Calculations on Mg14GaSn [Amm2, No. 38] with LDA yield a density of states within about 0.4 eV of the Fermi level of 0.387 states/eV per atom.